Calculated properties

With r2SCAN meta-GGA, we obtain for the strontium silver aluminum germanide Sr2AgAl4Ge3 (P-4m2, #115) a states at the Fermi level per eV per atom of its element (Sr 4d) of 0.29, a states at the Fermi level per eV per atom of its element (Ag 4d) of 0.040, a states at the Fermi level per eV per atom of its element (Al 3p) of 0.23, a states at the Fermi level per eV per atom of its element (Ge 4s) of 0.073 and a states at the Fermi level per eV per atom of its element (Ge 4p) of 0.12.
With r2SCAN meta-GGA, we obtain for MnRh2Ir8 intermetallic (C2/m, #12) a states at the Fermi level per eV per atom of its element (Mn 3d) of 0.60, a states at the Fermi level per eV per atom of its element (Rh 4d) of 1.03 and a states at the Fermi level per eV per atom of its element (Ir 5d) of 0.85.
With r2SCAN meta-GGA, we obtain for ScMgRh2 intermetallic (P4/mmm, #123) a states at the Fermi level per eV per atom of its element (Sc 3d) of 0.25 and a states at the Fermi level per eV per atom of its element (Rh 4d) of 0.35.
With r2SCAN meta-GGA, we obtain for the lithium cadmium zinc fluoride LiCdZnF6 (P4_2nm, #102) a states at the Fermi level per eV per atom of its element (Cd 4d) of 0.19, a states at the Fermi level per eV per atom of its element (Zn 3d) of 0.44 and a states at the Fermi level per eV per atom of its element (F 2p) of 0.28.
Calculations on the barium lanthanum telluride BaLa2Te3 (P-3m1, #164) with r2SCAN+rVV10 yield a states at the Fermi level per eV per atom of its element (Ba 5d) of 0.46, a states at the Fermi level per eV per atom of its element (La 5d) of 0.83, a states at the Fermi level per eV per atom of its element (La 4f) of 0.19, a states at the Fermi level per eV per atom of its element (Te 5s) of 0.002 and a states at the Fermi level per eV per atom of its element (Te 5p) of 0.047.
Calculations on Sr2ZrRh4Sb3 (P-4m2) with r2SCAN meta-GGA yield a states at the Fermi level per eV per atom of its element (Sr 4d) of 0.35, a states at the Fermi level per eV per atom of its element (Zr 4d) of 1.01, a states at the Fermi level per eV per atom of its element (Rh 4d) of 0.44, a states at the Fermi level per eV per atom of its element (Sb 5s) of 0.032 and a states at the Fermi level per eV per atom of its element (Sb 5p) of 0.35.
Calculations on MgZn2Ga3 intermetallic (Cmmm, #65) with r2SCAN meta-GGA yield a states at the Fermi level per eV per atom of its element (Zn 3d) of 0.011, a states at the Fermi level per eV per atom of its element (Ga 4s) of 0.10 and a states at the Fermi level per eV per atom of its element (Ga 4p) of 0.32.
With r2SCAN meta-GGA, we obtain for CuAg9 intermetallic (Cmmm, #65) a states at the Fermi level per eV per atom of its element (Cu 3d) of 0.081 and a states at the Fermi level per eV per atom of its element (Ag 4d) of 0.041.